Computed values

formula & case & functional & remark & result \\
\hline
methylated a-SiO2 representing SiOCH, with surface densities of 2.8 nm⁻² for Si-CH3 and 1.4 nm⁻² for OH & reaction O-H* + Hf(NMe2)4 → O-Hf(NMe2)3* + HNMe2 (Hf(NMe2)4 = tetrakis(dimethylamido)hafnium), lateral cell area 1.45 nm², under 10 Pa of gas & transition-state theory on rev-vdW-DF2//r2SCAN+rVV10 & not checked against measurements; an upper limit; one patch of a glass that a learned potential made; the slab may have a lower form & Ea,des of the gaseous product at 250 °C (Arrhenius) 0.59 eV; log10 of the desorption rate constant of the gaseous product in s⁻¹ at 250 °C 12.1 \\
unpassivated a-HfO2 slab without adsorbates & reaction [C4H9S]* + MoO2Cl2 → Cl* + [C4H9S]MoO2Cl at a full inhibitor layer of butanethiol (bound by BuSH → C4H9S* + H*; 0.8 per nm²), lateral cell area 1.19 nm², under 10 Pa of gas & transition-state theory on r2SCAN+rVV10 & not checked against measurements; in the adsorbed product the ligand only bridges to the surface; one patch of a glass that a learned potential made; with estimated vibrations & Ea,des of the gaseous product at 400 °C (Arrhenius) 1.52 eV; log10 of the pre-exponential of the product desorption step in s⁻¹ at 400 °C 20.3; log10 of the desorption rate constant of the gaseous product in s⁻¹ at 400 °C 8.9 \\
(0001) surface of β-Si3N4 bearing 6.0 chlorine atoms and 6.0 NH groups per square nanometer & reaction Cl* + aniline → NHPh* + HCl, lateral cell area 1.50 nm², under 10 Pa of gas & transition-state theory on rev-vdW-DF2//r2SCAN+rVV10 & not checked against measurements & Ea,des of the gaseous product at 250 °C (Arrhenius) 0.20 eV; log10 of the desorption rate constant of the gaseous product in s⁻¹ at 250 °C 12.4 \\